IrP (space group #14) by PBEsol → density 12.99 g/cc, density of states at the Fermi level 0.28 per eV per atom
Ni3CdBiS2 (space group #166) by PBEsol → phonon contribution to the resistivity at room temperature along the best-conducting axis 17.66 μΩ·cm, ratio of the resistivity along the least conductive direction to that along the most conductive 8.49, phonon-limited electrical resistivity at 77 K from the Ziman formula 4.32 μΩ·cm, phonon-limited (1/ρ)(dρ/dT) at room temperature 0.36 % per K, Drude scattering time τ at room temperature 16.1 fs, PBEsol plasma energy 3.48 eV
KCu4As2 (space group #166) by r2SCAN+rVV10 → density 6.01 g/cc, formation energy with respect to competing phases -15 meV atom⁻¹, atomization energy per atom 3.59 eV per atom, density of states at the Fermi level 0.28 per eV per atom
ordered In0.5Ga0.5Te (space group #160) by a calculation of effective masses (r2SCAN on HSE06+D3's structure, without spin-orbit coupling) → average hole effective mass 0.21 mₑ, DOS effective mass of electrons mde 0.57 mₑ, lightest principal electron mass 0.24 mₑ, largest principal value of the conduction-band effective mass tensor 0.25 mₑ, splitting between the lowest and next conduction bands at the conduction band minimum 1.61 eV, hole DOS mass 0.39 mₑ
YBeBr (space group #164) by r2SCAN+rVV10 → exfoliation energy (E_exf) 14.2 meV Å⁻²
AgC4N3 (space group #46) by HSE06 → computed band gap Eg 4.76 eV
CuPt-ordered In0.5Ga0.5P by an independent-particle absorption spectrum (r2SCAN, shifted to HSE06's gap) → high-frequency dielectric constant ε∞ in the independent-particle approximation 9.09, static birefringence Δn (IPA) 0.017, n(0) (IPA) 3.02, spread in the absorption edge across light polarizations 0.18 eV, computed optical absorption edge minus bandgap 0.17 eV
CsAuO2 (space group #63) by HSE06 → computed band gap Eg 3.39 eV
Na7Te2F3 (space group #123) by r2SCAN → density 3.35 g/cc, formation energy with respect to competing phases 31 meV atom⁻¹, atomization energy per atom 3.24 eV per atom
LuCo3O6 (space group P212121) by r2SCAN → ΔEf -1.96 eV per atom
Tl4SrV2O8 (space group #88) by G0W0 with spin-orbit coupling → computed band gap Eg 4.35 eV
RaBaBi (space group #139) by r2SCAN+rVV10 → mean atomic volume 46.6 A^3/atom
Tl3PO3S (space group R-3) by G0W0@r2SCAN (with r2SCAN's spin-orbit coupling added) → computed Eg^dir (G0W0+SOC) 3.35 eV, lowest direct bandgap relative to the fundamental bandgap (one-shot GW with spin-orbit interaction) 0.44 eV
Li2P2S6 (space group #12) by r2SCAN+D4 → density 2.17 g/cc, formation energy with respect to competing phases 16 meV atom⁻¹
CsRbPdC2 (space group P3m1) by HSE06 → computed direct band gap 2.56 eV
NaLiO (space group #194) by HSE06 → computed band gap Eg 4.69 eV
Ta3VRu2 (space group #65) by r2SCAN+rVV10 → highest ν_NQR(⁵¹V) 1.18 MHz
AgTe2 (space group #164) by r2SCAN+rVV10 → hyperbolic window width ΔE 0.00 eV, chroma C* 2, L* 92, redness (a*) -2, b* value 1, smallest eigenvalue of the plasma frequency tensor 4.59 eV
L10 CoNi by r2SCAN → mean atomic volume 10.6 A^3/atom
BaSr3Pt2 (space group P-3m1) by r2SCAN → solar absorption efficiency of a flat surface 52 %, light transmittance τv of a layer of thickness 200 nm under daylight illumination 0.0 %
LiSH (space group #40) by r2SCAN+rVV10 → ΔEf -0.87 eV per atom [observed: LiSH (phase not stated): formation enthalpy = -254.4 kJ/mol]
LaNiGa2 (space group #63) by r2SCAN → mean atomic volume 19.8 A^3/atom
ScHf3Ti2C (space group #160) by PBEsol with the coupling to phonons → electronic specific heat coefficient γ 17.44 mJ/(mol K²)
LiPt2Ga (space group #139) by linear response in PBEsol → electron-phonon coupling constant λ 0.17